compound & case & method & result \\
\hline
C$_{2}$F$_{6}$ adsorbed on the α-cristobalite SiO$_{2}$ (101) surface (4.9 single silanols nm⁻²) & molecularly adsorbed at 0.61 per nm² & r2SCAN+rVV10 & shortest nonbonded distance from adsorbate F to surface Si 3.28 Å; largest change in C-F bond length on adsorption -0.003 Å; largest change in C-C bond length on adsorption 0.003 Å \\
CH$_{2}$F$_{2}$ on the bare p(2×2)-reconstructed Si(100) surface with buckled dimers & molecularly adsorbed at 0.85 per nm² & r2SCAN+rVV10 & shortest nonbonded distance from adsorbate F to surface Si 2.48 Å; largest change in C-F bond length on adsorption 0.029 Å; largest change in C-H bond length on adsorption -0.003 Å \\
adsorbed CHF$_{3}$ on clean CoSi$_{2}$(111) with a Si–Co–Si triple layer as the outermost layer & molecularly adsorbed at 0.91 per nm² & r2SCAN+rVV10 & shortest nonbonded distance from adsorbate F to surface Si 3.54 Å; largest change in C-F bond length on adsorption 0.003 Å; largest change in C-H bond length on adsorption 0.001 Å \\